DFT results

MgZnSe2 in R-3m, +2% uniaxial strain along [0001] | DFT (PBE) | average Poisson strain: -0.438 %